crystal, space group, system, functional, result
LiNiAl2, Fm-3m, -, DFT (PBEsol), λe-ph 0.223; electron mean free path at room temperature 21.67 nm
LaVO4 (lanthanum orthovanadate), P2/c, in the unit cell of LaTaO4, DD-r2SCANH, calculated direct band gap 4.082 eV